[PBEsol on r2SCAN+rVV10 geometries] a free-standing (111) film of 5 cation layers cut from monoclinic (P21/c) HfO2, with 1 H2O taken up on each face per 49 Å² cell (remark: the same calculation in r2SCAN+rVV10 missed its lab check): specific surface energy (mean of both faces, relative to the crystal and free H2O at 0 K) = 0.83 J m-2, binding energy per adsorbed H2O relative to the pristine film (negative for favorable binding) = -1.723 eV